DFT results

rhombohedral AgNCO (#148), neutral vacancy on the O sublattice, 24-atom supercell by r2SCAN50 -> calculated widest gap near the Fermi level 7.082 eV, calculated gap between filled and empty levels 7.082 eV
tetragonal Hf₈Sn (#139) by vdW-DF-C09 (remark: doubtful: it includes the strain energy of another functional's geometry) -> energy of formation -0.12 eV per atom
tetragonal Ti₂MnFeRh₂Al₂ (#115) by DFT-r2SCAN -> density of states within about 0.4 eV of the Fermi level 0.442 states/eV per atom, spin polarisation near the Fermi level -78.11 %, largest spin moment on one atom 1.541 μB
orthorhombic In₄ClI₃ (#65) by r2SCAN-L -> calculated widest gap near the Fermi level 1.250 eV, calculated gap between filled and empty levels 1.250 eV
alpha-PbO2 (Pbcn), (010) surface, 11.9 Å film by DFT-HSE06 -> ionization potential 8.44 eV
tetragonal Ti₃Au₄ (#139), neutral vacancy on the Au sublattice (10-fold site), 35-atom supercell by DFT-PBEsol -> density of states within about 0.4 eV of the Fermi level 0.680 states/eV per atom, spin polarisation near the Fermi level 6.25 %, net spin moment of the cell 1.217 μB, largest spin moment on one atom 0.208 μB
rhombohedral Sc₃S₂ (#167) by SevenNet-0 (machine-learned potential) -> bulk modulus 78 GPa
Rh4Zn3Sb (I4/mmm), (100) surface, 8.6 Å film by DFT (LDA) -> density of states within about 0.2 eV of the Fermi level 0.486 states/eV per atom